Relaxed structures from a DFT study of interstitial O near the interface of amorphous HfO2 on amorphous In2O3

They can include metastable forms and reference structures, such as a clean host or a free molecule. Learned potentials proposed many of the starting structures, and made any amorphous part.

A periodic cell (Hf40In52O159, charge -2), relaxed in r2SCAN:
251
Lattice="11 0 0 0 11 0 0 0 26.2338" pbc="T T T"
O 7.795 3.614 0.001
O 10.845 9.504 0.02
Hf 7.727 8.097 0.244
Hf 5.665 5.422 0.349
O 9.538 7.192 0.316
O 5.797 9.431 0.335
O 10.956 4.519 0.356
In 1.798 5.629 0.454
O 3.934 6.339 0.523
In 9.791 0.221 0.719
O 0.989 0.821 0.747
O 7.705 0.894 0.813
O 2.694 3.65 0.996
In 4.124 8.263 1.223
O 2.671 9.697 1.158
In 5.693 0.32 1.435
In 0.729 2.902 1.433
O 3.754 1.266 1.624
O 6.63 7.032 1.637
O 8.644 9.377 1.684
In 10.754 8.307 1.866
O 9.864 2.015 1.958
O 1.538 7.185 2
In 7.878 2.849 2.064
O 5.594 4.546 2.142
In 2.099 0.162 2.512
O 6.072 1.988 2.706
In 4.166 3.054 2.705
O 0.965 4.722 2.899
O 0.184 10.139 3.103
O 8.208 4.646 3.197
O 4.261 7.516 3.284
In 7.482 9.197 3.34
O 5.622 10.194 3.319
O 1.345 1.959 3.356
In 6.437 5.951 3.466
In 10.133 5.339 3.629
In 2.377 6.419 3.719
O 10.029 7.45 3.728
In 10.273 1.451 3.967
O 8.232 1.947 4.144
O 3.483 4.529 4.168
O 7.131 7.592 4.503
O 2.679 10.547 4.543
In 6.324 0.937 4.615
O 4.298 2.015 4.68
In 1.562 3.615 4.679
O 10.408 3.44 4.841
In 4.252 9.035 4.783
In 0.79 9.556 5.04
O 7.896 10.39 4.987
O 2.254 8.014 5.217
In 8.226 3.636 5.429
O 6.356 5.046 5.431
O 1.242 5.598 5.545
In 8.935 7.547 5.633
O 10.727 0.461 5.72
O 9.188 5.52 5.69
In 4.767 3.72 5.833
In 3.188 0.869 6.159
O 6.655 2.434 6.231
O 5.106 10.728 6.199
O 1.827 2.566 6.464
O 10.375 8.877 6.483
O 4.618 7.936 6.596
In 9.006 10.548 6.685
In 2.592 6.723 6.946
In 10.727 4.916 6.983
O 4.145 5.213 7.237
In 5.994 6.356 7.161
O 7.579 7.907 7.192
In 0.314 1.602 7.549
O 4.197 2.341 7.499
O 9.636 3.091 7.465
O 1.882 10.896 7.631
In 5.996 1.373 7.884
In 5.723 9.344 7.858
O 1.536 5.008 8.113
O 7.409 10.78 8.086
O 10.07 6.434 8.297
O 10.13 0.101 8.416
O 1.691 7.69 8.54
In 2.944 3.617 8.552
O 7.267 5.154 8.591
In 0.392 9.286 8.582
O 4.705 10.946 9.027
In 8.274 7.164 9.073
O 5.916 7.651 9.09
In 8.703 3.503 9.346
O 1.494 2.165 9.374
In 2.666 0.355 9.617
O 6.619 2.378 9.616
In 0.692 6.063 9.686
O 9.573 8.854 9.681
O 10.441 4.378 10.033
In 8.622 10.804 10
O 4.036 4.214 10.171
In 6.03 4.471 10.175
O 1.362 9.973 10.437
O 9.328 1.806 10.628
O 6.684 10.001 10.831
In 5.579 0.809 10.88
In 0.352 2.872 11.103
In 5.681 8.009 11.149
O 7.925 7.305 11.163
O 3.573 7.434 11.226
O 3.603 1.167 11.335
O 7.83 4.258 11.292
O 0.47 7.146 11.422
O 1.685 4.721 11.535
O 5.743 5.907 11.711
In 9.698 8.264 11.798
In 2 8.595 11.865
In 3.664 5.43 11.961
O 9.05 10.285 12.053
In 8.295 2.588 12.43
O 6.752 1.183 12.498
O 0.964 1.582 12.735
In 7.673 5.863 12.73
O 10.237 3.678 12.877
In 0.223 5.506 12.922
In 3.034 2.283 13.042
O 4.492 3.711 13.093
O 5.86 8.673 13.169
In 7.221 10.253 13.226
O 0.221 9.031 13.263
O 9.504 6.792 13.384
In 10.493 10.971 13.358
O 3.149 9.096 13.518
O 9.294 1.572 14.011
O 7.238 3.509 14.148
O 3.99 6.099 14.124
O 1.627 3.91 14.206
O 3.696 1.027 14.548
Hf 0.14 2.649 14.617
O 6.733 6.034 14.566
O 0.797 6.438 14.705
Hf 4.546 8.111 14.703
O 8.801 9.331 14.668
Hf 5.423 4.335 14.796
In 2.286 10.457 14.812
O 6.948 0.376 15.123
O 0.536 0.552 15.129
Hf 10.473 8.04 15.132
Hf 2.447 5.512 15.499
Hf 7.97 2.237 15.61
O 9.703 3.66 15.64
O 1.235 8.842 15.674
O 6.201 8.43 15.813
O 3.623 3.884 15.899
O 3.914 9.773 16.015
Hf 4.973 0.637 16.147
O 5.937 2.633 16.225
O 9.264 6.55 16.251
O 3.366 7.192 16.287
Hf 7.18 6.856 16.444
Hf 8.127 10.112 16.492
O 9.18 0.87 16.585
O 0.903 2.453 16.603
O 5.728 5.379 16.695
O 10.095 9.415 16.905
Hf 9.418 4.754 17.294
O 1.742 5.079 17.331
Hf 0.122 0.764 17.434
Hf 2.284 8.498 17.366
O 6.276 10.725 17.438
O 3.701 1.241 17.524
O 8.064 3.243 17.469
Hf 2.587 3.15 17.643
O 7.887 8.39 17.713
O 1.573 10.408 17.841
Hf 6.269 4.013 17.999
O 0.655 7.481 18.075
O 7.679 5.629 18.236
O 4.415 3.506 18.527
O 10.629 4.448 18.78
Hf 9.933 8.595 18.808
O 8.48 10.411 18.812
O 1.553 1.675 18.941
O 3.389 9.049 18.987
O 10.123 1.556 19.059
Hf 6.6 9.672 19.109
Hf 3.036 0.145 19.284
Hf 1.197 5.86 19.379
O 5.896 7.824 19.353
O 3.109 6.374 19.533
O 2.158 3.936 19.602
O 9.003 7.224 19.906
O 5.043 10.767 19.855
O 6.159 4.456 20.075
Hf 0.283 2.918 20.158
O 10.464 9.907 20.197
Hf 7.133 6.382 20.252
Hf 9.006 0.573 20.483
Hf 4.117 3.67 20.517
Hf 4.021 7.75 20.485
O 7.256 1.782 20.648
O 0.445 7.49 20.584
O 3.767 1.713 20.685
O 2.349 10.507 21.037
O 7.157 10.179 21.059
O 0.302 4.942 21.158
O 8.479 5.104 21.282
O 9.666 2.447 21.394
Hf 5.61 0.789 21.529
O 5.436 6.674 21.471
Hf 0.83 9.284 21.72
Hf 9.918 6.572 21.828
O 1.322 2.602 21.921
Hf 7.513 3.467 21.873
O 3.234 4.73 21.974
O 7.784 7.516 22.031
O 2.789 8.052 22.036
O 0.428 0.28 22.138
O 5.406 2.856 22.15
O 9.028 0.167 22.48
O 9.978 8.549 22.654
Hf 2.333 0.988 22.77
O 4.248 10.979 22.757
Hf 7.978 9.519 22.901
Hf 1.333 4.448 22.988
O 6.461 4.8 23.17
O 0.685 6.501 23.154
Hf 10.316 1.576 23.338
Hf 6.387 6.813 23.376
O 6.726 0.314 23.602
O 8.227 2.832 23.611
Hf 4.444 4.345 23.605
O 6.084 8.833 23.606
O 3.068 2.754 23.799
O 1.165 9.144 23.825
O 10.795 3.566 23.914
O 9.299 6.244 23.932
O 4.495 6.415 23.929
Hf 2.603 7.332 23.972
O 0.977 0.894 24.355
O 2.474 5.198 24.515
Hf 5.01 10.332 24.557
Hf 10.459 7.872 24.682
O 8.531 8.97 24.813
O 3.243 0.375 24.962
O 3.507 8.864 25.009
O 9.333 1.032 25.072
Hf 7.431 1.722 25.12
In 9.403 4.569 25.189
O 6.859 6.575 25.384
O 5.003 3.865 25.511
O 1.238 7.336 25.573
Hf 1.719 10.208 25.563
O 5.504 1.129 25.667
In 3.542 2.24 25.854

A periodic cell (Hf40In52O159), relaxed in r2SCAN:
251
Lattice="11 0 0 0 11 0 0 0 26.2338" pbc="T T T"
O 10.828 9.456 0.003
O 7.691 3.724 0.058
O 9.55 7.132 0.313
Hf 7.716 8.055 0.267
O 5.795 9.323 0.323
Hf 5.78 5.302 0.397
O 10.941 4.535 0.455
In 1.857 5.576 0.525
O 4.024 6.263 0.483
In 9.752 0.188 0.642
O 1.026 0.8 0.57
O 7.651 0.898 0.696
O 2.694 3.585 1.027
O 2.706 9.656 1.108
In 4.085 8.146 1.293
In 5.708 0.241 1.419
In 0.712 2.854 1.415
O 3.762 1.191 1.639
O 6.712 6.907 1.613
O 8.624 9.371 1.642
O 9.85 1.929 1.907
In 10.808 8.253 1.863
O 1.676 7.205 2.011
In 7.866 2.821 2.065
O 5.585 4.496 2.202
In 2.082 0.121 2.464
O 6.072 1.918 2.668
In 4.169 2.993 2.736
O 1.004 4.746 2.906
O 0.214 10.095 3.057
O 8.204 4.617 3.201
O 1.33 1.925 3.298
O 4.335 7.435 3.328
O 5.652 10.138 3.304
In 7.541 9.19 3.361
In 6.425 5.935 3.501
In 10.131 5.307 3.601
O 10.07 7.425 3.7
In 2.391 6.374 3.774
In 10.258 1.41 3.942
O 8.226 1.931 4.11
O 3.486 4.478 4.192
O 7.198 7.568 4.489
O 2.693 10.53 4.507
In 6.33 0.914 4.607
O 4.328 1.982 4.683
In 1.549 3.584 4.668
O 10.409 3.399 4.771
In 4.272 9.015 4.79
In 0.813 9.544 5.027
O 7.921 10.401 4.982
O 2.278 8 5.221
In 8.252 3.613 5.426
O 6.375 5.033 5.453
O 1.267 5.571 5.572
O 10.742 0.437 5.694
O 9.235 5.49 5.678
In 8.977 7.512 5.651
In 4.78 3.704 5.841
In 3.2 0.843 6.151
O 6.676 2.413 6.22
O 5.112 10.697 6.185
O 1.838 2.541 6.442
O 10.398 8.867 6.468
O 4.632 7.917 6.603
In 9.021 10.527 6.688
In 10.749 4.93 7.019
In 2.615 6.719 6.971
In 6.012 6.347 7.17
O 7.595 7.904 7.184
O 4.165 5.199 7.255
O 9.653 3.095 7.44
In 0.327 1.595 7.533
O 4.205 2.326 7.492
O 1.892 10.888 7.628
In 6.012 1.372 7.881
In 5.732 9.339 7.855
O 1.558 5.021 8.14
O 7.419 10.775 8.087
O 10.091 6.479 8.29
O 10.142 0.107 8.405
In 2.965 3.619 8.547
O 7.286 5.162 8.597
O 1.717 7.706 8.559
In 0.408 9.291 8.585
O 4.719 10.952 9.027
In 8.284 7.182 9.075
O 5.933 7.661 9.1
In 8.701 3.504 9.327
O 1.508 2.172 9.369
In 2.677 0.361 9.611
O 6.636 2.388 9.61
In 0.705 6.093 9.702
O 9.581 8.878 9.683
O 10.434 4.402 9.991
In 8.633 10.824 9.993
O 4.043 4.199 10.186
In 6.033 4.489 10.17
O 1.355 10.006 10.452
O 9.34 1.824 10.632
In 5.594 0.823 10.871
O 6.697 10.019 10.858
In 0.36 2.919 11.074
O 7.929 7.338 11.165
In 5.686 8.034 11.157
O 7.832 4.279 11.289
O 3.575 7.479 11.267
O 3.616 1.136 11.354
O 0.473 7.189 11.438
O 1.672 4.768 11.513
O 5.738 5.928 11.706
In 9.699 8.307 11.793
In 3.656 5.46 11.934
In 1.999 8.64 11.885
O 9.049 10.326 12.061
In 8.286 2.613 12.421
O 6.733 1.221 12.516
O 0.987 1.645 12.734
In 7.686 5.888 12.703
O 10.235 3.714 12.858
In 0.232 5.548 12.932
In 3.069 2.279 13.026
O 4.457 3.76 13.087
O 5.822 8.72 13.186
In 7.207 10.285 13.221
In 10.527 0.06 13.291
O 0.2 9.099 13.275
O 9.508 6.832 13.389
O 3.122 9.15 13.57
O 9.28 1.607 14.012
O 7.204 3.546 14.163
O 1.591 4.015 14.21
O 3.994 6.155 14.157
O 6.73 6.113 14.519
O 3.669 1.101 14.632
Hf 0.14 2.722 14.594
O 0.799 6.52 14.709
Hf 4.53 8.156 14.71
O 8.703 9.317 14.679
Hf 5.4 4.407 14.772
In 2.26 10.525 14.834
O 0.514 0.629 15.132
Hf 10.431 8.083 15.097
O 6.894 0.417 15.159
Hf 2.433 5.568 15.505
Hf 7.955 2.265 15.596
O 9.695 3.71 15.613
O 1.176 8.92 15.691
O 3.595 3.93 15.878
O 6.165 8.491 15.855
O 3.852 9.852 16.118
Hf 4.947 0.702 16.222
O 5.917 2.67 16.271
O 9.265 6.592 16.253
O 3.334 7.261 16.328
Hf 7.189 6.902 16.386
Hf 8.078 10.13 16.485
O 9.154 0.883 16.595
O 0.897 2.549 16.62
O 5.782 5.427 16.637
O 10.029 9.398 16.883
Hf 9.428 4.786 17.271
Hf 2.231 8.592 17.334
Hf 0.095 0.876 17.403
O 8.097 3.269 17.448
O 1.71 5.162 17.354
O 6.265 10.794 17.498
O 3.757 1.353 17.714
Hf 2.607 3.227 17.686
O 7.822 8.425 17.776
O 1.545 10.533 17.828
Hf 6.275 4.032 17.948
O 0.637 7.567 18.146
O 7.675 5.667 18.204
O 4.329 4.042 18.397
O 10.592 4.494 18.819
Hf 9.862 8.654 18.787
O 8.505 10.429 18.841
O 1.554 1.772 18.978
O 10.13 1.577 19.105
O 3.113 9.075 19.15
Hf 6.589 9.752 19.155
Hf 2.915 0.189 19.349
Hf 1.129 5.877 19.346
O 5.91 7.931 19.519
O 2.131 4.037 19.637
O 3.118 6.4 19.659
O 9.102 7.173 19.91
O 4.915 10.706 19.923
O 6.281 4.405 20.019
Hf 0.288 2.95 20.203
Hf 7.206 6.348 20.203
Hf 4.149 4.666 20.319
O 10.507 9.871 20.26
Hf 8.988 0.583 20.49
O 4.624 2.491 20.514
Hf 4.045 7.906 20.532
O 7.279 1.773 20.694
O 0.551 7.38 20.705
O 3.551 1.614 20.967
O 7.184 10.262 21.097
O 0.291 4.863 21.236
O 5.224 6.344 21.23
O 1.954 10.733 21.206
O 8.486 5.071 21.274
O 9.615 2.456 21.431
Hf 5.603 0.865 21.565
Hf 0.824 9.079 21.743
Hf 7.544 3.413 21.921
Hf 9.934 6.445 21.865
O 1.098 2.39 22.039
O 7.675 7.475 21.979
O 3.214 4.511 22.061
O 2.816 8.105 22.075
O 9.349 0.052 22.425
O 9.976 8.431 22.627
O 4.307 10.856 22.771
Hf 2.496 0.983 22.896
O 5.722 2.471 22.887
Hf 8.023 9.479 22.894
O 6.42 4.789 23.01
Hf 1.362 4.357 23.073
O 0.716 6.395 23.209
Hf 10.266 1.717 23.355
Hf 6.363 6.762 23.409
O 6.044 8.771 23.507
Hf 4.51 4.181 23.641
O 6.917 0.125 23.731
O 8.35 2.91 23.672
O 4.481 6.32 23.818
O 1.122 8.96 23.826
O 0.817 0.494 23.875
O 2.978 2.719 23.894
O 9.303 6.151 23.913
Hf 2.597 7.224 24.011
O 10.876 3.531 24.114
O 2.486 5.141 24.584
Hf 5.005 10.206 24.57
Hf 10.455 7.774 24.703
O 8.532 8.852 24.774
O 3.131 0.323 24.881
Hf 7.328 1.702 25.03
O 3.502 8.799 24.98
O 9.319 1.113 25.056
In 9.387 4.566 25.303
O 6.863 6.529 25.34
O 5.006 3.782 25.548
O 5.418 1.021 25.624
O 1.266 7.303 25.634
Hf 1.717 10.041 25.551
In 3.529 2.142 25.931

A periodic cell (Hf40In52O159), relaxed in r2SCAN:
251
Lattice="11 0 0 0 11 0 0 0 26.2338" pbc="T T T"
O 10.866 9.504 0.016
O 9.527 7.139 0.227
Hf 7.71 8.174 0.195
O 5.865 9.493 0.233
Hf 5.566 5.493 0.311
O 0.008 4.624 0.44
In 1.826 5.742 0.538
In 9.855 0.276 0.622
O 1.068 0.831 0.605
O 3.902 6.488 0.55
O 7.728 0.91 0.774
O 2.73 3.7 1.03
O 2.817 9.658 1.145
In 5.732 0.358 1.389
In 0.769 2.952 1.449
In 4.38 8.311 1.458
O 3.784 1.274 1.61
O 6.496 7.236 1.654
O 8.665 9.332 1.663
O 9.908 2.022 1.899
In 10.706 8.329 1.903
In 7.92 2.876 2.055
O 5.577 4.624 2.094
O 1.478 7.232 2.082
In 2.121 0.152 2.462
O 6.089 2.03 2.658
In 4.185 3.083 2.71
O 1.004 4.745 2.935
O 8.247 4.741 3.017
O 0.192 10.182 3.07
O 5.608 10.139 3.194
O 1.368 1.953 3.311
In 7.476 9.159 3.325
O 4.255 7.474 3.42
In 6.479 5.941 3.455
In 10.141 5.336 3.626
O 10.008 7.46 3.746
In 2.348 6.428 3.784
In 10.282 1.431 3.919
O 8.241 1.995 4.098
O 3.498 4.507 4.192
O 7.139 7.571 4.514
O 2.668 10.549 4.508
In 6.328 0.939 4.572
O 4.337 1.985 4.659
In 1.569 3.6 4.686
O 10.418 3.415 4.79
In 4.216 9.028 4.863
O 7.878 10.421 4.928
In 0.777 9.577 5.035
O 2.224 8.035 5.277
O 6.408 4.99 5.417
In 8.286 3.57 5.527
O 1.264 5.585 5.577
O 10.7 0.461 5.695
O 9.213 5.486 5.674
In 8.941 7.515 5.655
In 4.793 3.696 5.826
In 3.192 0.853 6.142
O 6.683 2.364 6.234
O 5.084 10.66 6.16
O 1.828 2.543 6.457
O 10.351 8.886 6.472
O 4.598 7.891 6.65
In 8.975 10.544 6.658
In 10.746 4.93 7.011
In 2.612 6.716 6.992
O 4.167 5.176 7.242
In 6.007 6.319 7.151
O 7.566 7.877 7.19
O 9.622 3.095 7.436
In 0.313 1.576 7.535
O 4.203 2.314 7.476
O 1.869 10.878 7.612
In 5.994 1.349 7.896
In 5.71 9.31 7.881
O 1.554 5.004 8.136
O 7.391 10.744 8.076
O 10.071 6.451 8.298
O 10.105 0.096 8.395
In 2.955 3.593 8.541
O 7.274 5.125 8.592
O 1.685 7.688 8.571
In 0.369 9.27 8.572
O 4.694 10.929 9.022
In 8.261 7.153 9.082
O 5.932 7.622 9.112
In 8.691 3.482 9.345
O 1.492 2.148 9.364
In 2.652 0.331 9.609
O 6.617 2.355 9.626
In 0.693 6.059 9.703
O 9.557 8.849 9.684
O 10.436 4.361 9.996
In 8.611 10.792 9.993
O 4.033 4.173 10.18
In 6.024 4.46 10.175
O 1.335 9.969 10.442
O 9.322 1.792 10.633
O 6.672 9.989 10.844
In 5.567 0.792 10.889
In 0.349 2.871 11.085
O 7.919 7.294 11.177
O 3.565 7.423 11.249
In 5.673 7.992 11.163
O 7.823 4.244 11.299
O 3.588 1.116 11.35
O 0.459 7.14 11.44
O 1.668 4.715 11.529
O 5.73 5.886 11.721
In 9.689 8.263 11.794
In 1.992 8.592 11.862
In 3.651 5.408 11.951
O 9.033 10.281 12.058
In 8.274 2.571 12.431
O 6.723 1.174 12.524
O 0.959 1.584 12.732
In 7.668 5.851 12.727
O 10.225 3.67 12.872
In 0.219 5.498 12.929
In 3.036 2.247 13.044
O 4.467 3.695 13.1
O 5.838 8.662 13.188
In 7.204 10.241 13.229
O 0.2 9.041 13.267
In 10.503 10.995 13.309
O 9.499 6.787 13.394
O 3.128 9.076 13.546
O 9.271 1.559 14.017
O 3.979 6.081 14.148
O 7.21 3.495 14.17
O 1.61 3.913 14.211
O 3.669 1.019 14.601
Hf 0.121 2.656 14.601
O 6.713 6.039 14.557
O 0.783 6.422 14.725
Hf 4.534 8.088 14.705
O 8.734 9.285 14.678
Hf 5.401 4.326 14.792
In 2.257 10.445 14.814
O 0.514 0.556 15.128
Hf 10.432 8.017 15.099
O 6.907 0.356 15.165
Hf 2.434 5.492 15.507
Hf 7.949 2.224 15.618
O 9.691 3.651 15.645
O 1.191 8.827 15.668
O 3.598 3.849 15.902
O 6.171 8.43 15.85
O 3.864 9.754 16.075
Hf 4.946 0.624 16.186
O 5.913 2.61 16.266
O 9.248 6.538 16.253
O 3.354 7.174 16.317
Hf 7.166 6.842 16.425
Hf 8.1 10.085 16.486
O 9.154 0.845 16.592
O 0.887 2.463 16.611
O 5.726 5.368 16.684
O 10.068 9.381 16.883
Hf 9.42 4.75 17.295
Hf 2.258 8.512 17.317
Hf 0.1 0.78 17.398
O 1.758 5.079 17.365
O 8.062 3.242 17.473
O 6.248 10.716 17.509
O 3.7 1.185 17.626
Hf 2.586 3.122 17.649
O 7.862 8.373 17.751
O 1.562 10.432 17.799
Hf 6.253 4.006 17.992
O 0.672 7.482 18.123
O 7.677 5.626 18.227
O 4.366 3.63 18.508
O 10.616 4.48 18.821
Hf 9.938 8.63 18.79
O 8.514 10.381 18.806
O 10.115 1.58 19.041
O 1.538 1.656 18.972
Hf 6.604 9.631 19.112
O 3.086 8.952 19.17
Hf 2.921 0.069 19.315
O 5.856 7.786 19.323
Hf 1.226 5.839 19.381
O 2.088 3.923 19.607
O 3.239 6.141 19.721
O 9.104 7.19 19.893
O 4.941 10.457 20.024
O 6.17 4.494 20.065
Hf 0.259 2.935 20.169
Hf 7.188 6.403 20.198
O 10.566 9.905 20.207
O 4.105 1.65 20.331
Hf 8.954 0.618 20.413
Hf 4.055 3.934 20.493
Hf 4.078 7.693 20.508
O 7.198 1.783 20.56
O 0.568 7.411 20.671
O 7.245 10.233 21.033
O 3.112 2.228 21.227
O 0.301 4.919 21.221
O 1.996 10.787 21.203
O 9.54 2.518 21.314
O 8.43 5.15 21.316
Hf 5.712 0.705 21.544
O 5.511 6.645 21.512
Hf 0.897 9.118 21.704
Hf 7.424 3.489 21.807
Hf 9.92 6.538 21.844
O 7.817 7.619 21.969
O 2.842 8.082 22.044
O 0.949 2.49 22.12
O 5.359 2.89 22.13
O 3.154 4.811 22.084
O 9.342 0.137 22.352
O 10.047 8.547 22.617
O 4.242 0.054 22.745
Hf 2.403 1.073 22.939
Hf 8.076 9.56 22.875
Hf 1.285 4.455 23.105
O 6.481 4.772 23.225
Hf 10.182 1.831 23.295
O 0.632 6.476 23.268
Hf 6.538 6.786 23.378
O 6.784 0.3 23.48
O 8.159 2.725 23.478
Hf 4.457 4.363 23.624
O 6.173 8.824 23.624
O 1.198 9.07 23.784
O 0.732 0.61 23.9
O 2.924 2.848 23.909
O 9.173 6.332 23.876
O 4.604 6.402 24.004
Hf 2.671 7.315 23.996
O 10.665 3.715 24.057
Hf 5.038 10.314 24.512
O 2.474 5.264 24.591
Hf 10.496 7.905 24.66
O 8.605 9.035 24.79
O 3.12 0.406 24.916
O 3.567 8.908 24.895
O 9.32 1.14 25.038
Hf 7.422 1.821 25.127
In 9.39 4.865 25.402
O 6.915 6.559 25.436
O 4.984 3.867 25.527
O 5.488 1.129 25.571
O 1.332 7.487 25.61
Hf 1.798 10.025 25.6
In 3.524 2.236 25.915
O 7.84 3.63 26.188

A periodic cell (Hf40In52O159), relaxed in r2SCAN:
251
Lattice="11 0 0 0 11 0 0 0 26.2338" pbc="T T T"
O 10.897 9.464 0.034
Hf 7.734 8.127 0.229
Hf 5.561 5.479 0.318
O 9.536 7.122 0.284
O 5.864 9.459 0.281
O 10.993 4.562 0.444
O 3.879 6.455 0.539
O 1.072 0.808 0.601
In 1.803 5.686 0.629
In 9.855 0.214 0.656
O 7.749 0.853 0.774
O 2.735 3.669 1.008
O 2.81 9.659 1.144
In 5.744 0.337 1.408
In 0.778 2.889 1.419
In 4.342 8.282 1.443
O 3.796 1.263 1.611
O 6.494 7.195 1.662
O 8.678 9.318 1.69
O 9.918 1.978 1.903
In 10.727 8.315 1.92
In 7.941 2.852 2.052
O 5.576 4.606 2.099
O 1.517 7.254 2.111
In 2.137 0.141 2.467
O 6.108 2.017 2.656
In 4.194 3.065 2.709
O 1.033 4.757 2.904
O 8.256 4.706 3.054
O 0.2 10.183 3.081
O 5.621 10.151 3.238
O 1.388 1.948 3.303
In 7.481 9.156 3.345
O 4.263 7.483 3.421
In 6.494 5.926 3.454
In 10.162 5.325 3.62
In 2.366 6.433 3.812
O 10.037 7.444 3.761
In 10.3 1.414 3.92
O 8.258 1.97 4.1
O 3.508 4.502 4.189
O 7.166 7.553 4.517
O 2.68 10.548 4.515
In 6.341 0.936 4.577
O 4.346 1.983 4.658
In 1.579 3.601 4.671
O 10.436 3.41 4.756
In 4.234 9.038 4.864
O 7.885 10.411 4.948
In 0.79 9.575 5.046
O 2.239 8.04 5.299
O 6.414 4.992 5.413
In 8.297 3.571 5.497
O 1.27 5.58 5.575
O 10.715 0.457 5.7
O 9.232 5.474 5.682
In 8.963 7.503 5.667
In 4.801 3.699 5.822
In 3.197 0.859 6.143
O 6.691 2.374 6.226
O 5.094 10.675 6.18
O 1.832 2.551 6.454
O 10.364 8.886 6.48
O 4.615 7.899 6.648
In 8.987 10.541 6.664
In 10.753 4.928 7.032
In 2.622 6.723 7.004
In 6.021 6.325 7.133
O 4.179 5.183 7.24
O 7.577 7.882 7.193
O 9.625 3.083 7.409
In 0.32 1.576 7.531
O 4.209 2.321 7.472
O 1.875 10.882 7.614
In 5.996 1.344 7.877
In 5.717 9.31 7.89
O 1.571 5.026 8.135
O 7.396 10.746 8.081
O 10.088 6.484 8.288
O 10.112 0.097 8.398
In 2.959 3.601 8.53
O 7.279 5.132 8.575
O 1.704 7.703 8.589
In 0.365 9.267 8.579
O 4.692 10.935 9.02
In 8.266 7.152 9.084
O 5.933 7.619 9.117
In 8.677 3.466 9.312
O 1.503 2.155 9.36
In 2.649 0.333 9.607
O 6.62 2.363 9.604
In 0.7 6.073 9.709
O 9.552 8.854 9.691
O 10.437 4.354 9.909
In 8.605 10.792 9.985
O 4.035 4.169 10.178
In 6.023 4.482 10.156
O 1.319 9.991 10.456
O 9.324 1.79 10.622
O 6.666 9.99 10.841
In 5.571 0.795 10.867
In 0.347 2.909 11.057
O 7.911 7.292 11.178
In 5.674 7.995 11.17
O 7.825 4.261 11.264
O 3.559 7.441 11.259
O 3.594 1.098 11.356
O 0.448 7.166 11.442
O 1.647 4.758 11.479
O 5.724 5.885 11.727
In 9.671 8.27 11.804
In 3.638 5.421 11.931
In 1.983 8.61 11.87
O 9.006 10.285 12.056
In 8.262 2.587 12.394
O 6.708 1.194 12.512
O 0.969 1.627 12.718
In 7.672 5.842 12.728
O 10.206 3.705 12.815
In 0.219 5.525 12.933
In 3.058 2.231 13.035
O 4.429 3.726 13.101
In 10.505 0.039 13.23
O 5.814 8.686 13.191
In 7.18 10.262 13.234
O 0.181 9.072 13.276
O 9.491 6.797 13.398
O 3.106 9.117 13.555
O 9.251 1.584 13.98
O 7.187 3.538 14.123
O 3.977 6.131 14.145
O 1.558 4.024 14.18
Hf 0.11 2.692 14.56
O 6.717 6.068 14.56
O 3.608 1.071 14.665
O 0.782 6.512 14.706
Hf 4.517 8.139 14.72
O 8.694 9.277 14.692
Hf 5.393 4.381 14.773
In 2.227 10.47 14.832
O 0.436 0.533 15.085
Hf 10.42 8.07 15.103
O 6.837 0.362 15.158
Hf 2.416 5.582 15.476
Hf 7.901 2.242 15.569
O 9.669 3.67 15.608
O 1.171 8.877 15.719
O 3.588 3.923 15.866
O 6.161 8.457 15.862
O 3.851 9.796 16.086
Hf 4.909 0.644 16.248
O 5.879 2.64 16.232
O 9.25 6.565 16.255
O 3.318 7.236 16.317
Hf 7.159 6.862 16.431
O 9.056 0.857 16.546
O 0.934 2.457 16.454
Hf 8.036 10.083 16.482
O 5.706 5.395 16.686
O 10.055 9.482 16.909
Hf 10.995 0.714 17.267
Hf 9.408 4.761 17.266
O 1.753 5.102 17.346
O 8.035 3.262 17.42
Hf 2.239 8.568 17.382
Hf 2.604 3.226 17.549
O 6.229 10.719 17.533
O 3.682 1.171 17.736
O 7.859 8.377 17.743
O 1.526 10.469 17.891
Hf 6.254 4.023 17.983
O 0.666 7.503 18.146
O 7.668 5.634 18.23
O 1.251 1.883 18.528
O 4.396 3.521 18.504
O 10.617 4.488 18.774
Hf 9.935 8.635 18.814
O 8.499 10.36 18.83
O 9.995 1.559 18.991
Hf 6.609 9.629 19.15
O 3.165 8.979 19.206
Hf 3.028 0.05 19.434
Hf 1.231 5.815 19.385
O 5.866 7.79 19.368
O 2.143 3.837 19.625
O 3.179 6.213 19.616
O 1.392 1.286 19.839
O 9.079 7.2 19.902
O 4.99 10.559 20.024
O 6.162 4.437 20.072
Hf 0.186 2.951 20.167
Hf 7.178 6.373 20.225
O 10.548 9.862 20.27
Hf 8.982 0.574 20.425
Hf 4.106 3.634 20.499
Hf 4.065 7.626 20.536
O 7.231 1.76 20.609
O 3.815 1.653 20.73
O 0.549 7.365 20.678
O 7.248 10.203 21.074
O 0.306 4.88 21.198
O 8.465 5.103 21.285
O 9.584 2.48 21.365
O 2.089 10.613 21.356
O 5.522 6.619 21.531
Hf 5.676 0.745 21.575
Hf 7.48 3.455 21.843
Hf 0.897 9.04 21.764
Hf 9.919 6.51 21.855
O 3.22 4.648 21.989
O 7.838 7.564 21.999
O 1.081 2.458 22.103
O 2.829 7.966 22.083
O 5.415 2.833 22.176
O 9.377 0.106 22.393
O 10.045 8.498 22.662
O 4.309 10.96 22.8
Hf 2.477 1.024 22.894
Hf 8.093 9.542 22.898
Hf 1.337 4.413 23.055
O 6.516 4.756 23.213
O 0.644 6.421 23.246
Hf 10.26 1.767 23.317
Hf 6.551 6.769 23.405
O 6.838 0.285 23.541
O 8.236 2.733 23.526
Hf 4.486 4.357 23.607
O 6.197 8.802 23.654
O 0.833 0.552 23.894
O 3.047 2.783 23.853
O 9.195 6.263 23.905
O 1.195 8.987 23.85
O 10.757 3.649 24.049
O 4.621 6.39 24.011
Hf 2.672 7.266 24.054
O 2.536 5.194 24.515
Hf 5.068 10.27 24.565
Hf 10.499 7.835 24.704
O 8.612 8.988 24.821
O 3.161 0.394 24.919
O 3.564 8.88 24.945
O 9.392 1.097 25.054
Hf 7.467 1.744 25.123
In 9.411 4.743 25.356
O 5.014 3.859 25.517
O 6.924 6.529 25.452
O 5.518 1.105 25.599
O 1.299 7.331 25.635
Hf 1.806 10.052 25.586
In 3.583 2.227 25.896
O 7.865 3.568 26.201
